{"formula": "trigonal tellurium", "sg": "P3221", "case": "under biaxial strain of -2.25% in the (0001) plane", "xc": "PBE+D3(BJ)", "lowest ω_opt(Γ) (< 0 if imaginary) [1/cm]": 78.64}
{"formula": "orthorhombic ordered Ge0.875Si0.125", "sg": "Pmm2", "case": "under biaxial strain of +3% in the (100) plane", "xc": "PET-MAD-S 1.6 (machine-learned potential)", "lowest ω_opt(Γ) (< 0 if imaginary) [1/cm]": 75.82}
{"formula": "antiperovskite Cr3GaN", "sg": "Pm-3m", "case": "-3.6% biaxial strain in the (001) plane", "xc": "PBE", "lowest ω_opt(Γ) (< 0 if imaginary) [1/cm]": 69.84}
{"formula": "orthorhombic TaGa", "sg": "Cmmm", "xc": "r2SCAN", "lowest ω_opt(Γ) (< 0 if imaginary) [1/cm]": 62.78}
{"formula": "NaCsGeH6", "sg": "F-43m", "xc": "PBEsol", "lowest ω_opt(Γ) (< 0 if imaginary) [1/cm]": 115.0}
{"formula": "tetragonal HgCd2Te3", "sg": "I-4m2", "case": "under biaxial strain of -2.4% in the (001) plane, other dimensions fixed", "xc": "r2SCAN", "lowest ω_opt(Γ) (< 0 if imaginary) [1/cm]": 19.44}
{"formula": "antimony(III) telluride (Sb2Te3)", "case": "sheet, both in-plane lattice constants changed by +1%", "xc": "revPBE+D3(BJ)", "lowest ω_opt(Γ) (< 0 if imaginary) [1/cm]": 48.94}
{"formula": "orthorhombic Ni4Pt2FeCr", "sg": "Pmmm", "xc": "PET-OMat-S (machine-learned potential)", "lowest ω_opt(Γ) (< 0 if imaginary) [1/cm]": 96.59}